First-principles data

r2SCAN with HSE06's opening predicts that an a-SiO₂/largely crystalline HfO₂ stack with a dipole layer of 50% Ca/50% Nb oxide, 3.6×10¹⁴ cations cm⁻² (remark: a learned potential made the glass; this method failed its lab check) has a computed slab E_g of 4.455 eV.
r2SCAN with HSE06's opening gives the amorphous SiO₂/largely crystalline HfO₂ stack with an Ce–Sc oxide layer, 75% Ce and 25% Sc (remark: a learned potential made the glass) a computed slab E_g of 2.697 eV.
r2SCAN with HSE06's opening predicts that amorphous SiO2/largely crystalline HfO2 with an oxide layer of 75% Lu and 25% V (remark: a learned potential made the glass) has a computed slab E_g of 3.355 eV.
r2SCAN with HSE06's opening predicts that the amorphous SiO₂/largely crystalline HfO₂ stack with an Al–P oxide layer, 75% Al and 25% P (remark: a learned potential made the glass) has a computed slab E_g of 4.879 eV.
r2SCAN with HSE06's opening gives amorphous SiO2/largely crystalline HfO2 with an oxide layer of 75% Ga and 25% Be (remark: a learned potential made the glass) a computed slab E_g of 4.842 eV.
r2SCAN with HSE06's opening gives SiO₂(amorphous)/HfO₂(largely crystalline) with a layer of WO_x containing 3.6×10¹⁴ cations/cm² (remark: a learned potential made the glass; this method failed its lab check) a computed slab E_g of 3.970 eV.
r2SCAN with HSE06's opening predicts that SiO₂(amorphous)/HfO₂(largely crystalline) with a layer of PO_x (remark: a learned potential made the glass) has a computed slab E_g of 4.727 eV.
r2SCAN with HSE06's opening gives the amorphous SiO₂/largely crystalline HfO₂ stack with an La–Nb oxide layer, 50% La and 50% Nb (remark: a learned potential made the glass) a computed slab E_g of 4.476 eV.